Simulation summary

We ran PET-OMat-S (machine-learned potential) on the (100) surface of La2Ni2In [P4/mbm] (7.5 Å film) and found that its surface energy is 0.95 J/m2. We ran vdW-DF on the (001) surface of α-cristobalite GeO2 [P41212] (9.0 Å film) (remark: doubtful: it includes the strain energy of another functional's geometry) and found that its surface energy is 1.36 J/m2. When the (010) surface of W3GeSi5 [Cm] (9.1 Å film) is calculated with PET-MAD-S 1.6 (machine-learned potential), the surface energy is 2.08 J/m2. When a (11-20) slab of CaAl2Si2 [P-3m1] (4.1 Å thick) is calculated with PBEsol, the surface energy is 0.98 J/m2. We ran PBEsol on a (100) slab of BaAl4 [I4/mmm] (11.3 Å thick) and found that its surface energy is 0.90 J/m2. We ran BLYP+D3(BJ) on a (11-20) slab of BeSnAs2 [R3m] (8.0 Å thick) and found that its surface energy is 0.98 J/m2. When a (010) slab of In3AlGaN2Sb3 [Cm] (6.0 Å thick) is calculated with PET-MAD-S 1.6 (machine-learned potential), the surface energy is 0.44 J/m2. When a (001) slab of beta-TaNO [P2_1/c] (7.7 Å thick) is calculated with SevenNet-l3i5 (machine-learned potential), the surface energy is 1.36 J/m2.